Calculated properties

Task: estimate the SevenNet-l3i5+D3(BJ) (machine-learned potential) result for TaAsO$_{5}$ [P4/n] (remark: without LO-TO splitting).
Answer: top zone-centre optical mode 952 cm-1